Computed values

formula  space group  case  theory  remark  mass-weighted lattice relaxation ΔQ between the +6 and +5 charge states [amu^½ Å]  maximum ionic displacement between the +6 and +5 charge states [Å]
monoclinic HfO2  P2_1/c, No. 14  interstitial molybdenum, net spin 0 μB at charge +6 and 1 μB at charge +5  DFT-HSE06  an unsure charge correction  2.17  0.10